MACE-MPA-0 (machine-learned potential) run on SnSi2Ge3 (space group Cm), Sb substituting for Ge (site 6 of 6), 1 in 18 finished: ΔE_sub = 0.4 eV
PET-OMAD-S (machine-learned potential) run on cubic LaPtSb (space group F-43m, no. 216), substitutional Sn on the Sb site, sublattice concentration 1/8 finished: ΔE_sub = 0.4 eV
r²SCAN run on monoclinic TiTaGe2Si2 (space group C2, no. 5), substitutional Hf on the Ta site, sublattice concentration 1/6 finished: ΔE_sub = -0.4 eV
PET-OMat-S (machine-learned potential) run on tetragonal InBSb2 (space group P-4m2, no. 115), substitutional Ge on the In site, sublattice concentration 1/8 finished: ΔE_sub = 0.3 eV
LDA run on monoclinic Pt3Zn3Al2 (space group Pm, no. 6), substitutional Si on the Al site (12-fold site), sublattice concentration 1/8 (remark: doubtful: it includes the strain energy of another functional's geometry) finished: ΔE_sub = 0.9 eV
r²SCAN run on CuPt-ordered InP0.5As0.5 (space group R3m, no. 160), substitutional Si on the In site (next to 3 As and 1 P), sublattice concentration 1/14 (remark: doubtful) finished: ΔE_sub = 1.1 eV
r2SCAN+rVV10 run on tetragonal TaNb2Co3 (space group P4/mmm, no. 123), substitutional W on the Nb site, sublattice concentration 1/8 (remark: doubtful: it includes the strain energy of another functional's geometry) finished: ΔE_sub = 0.8 eV
PBE+D3(BJ) run on rhombohedral ordered In0.5Ga0.5Se (space group R3m, no. 160), substitutional Hg on the Ga site, sublattice concentration 1/7 finished: ΔE_sub = 1.0 eV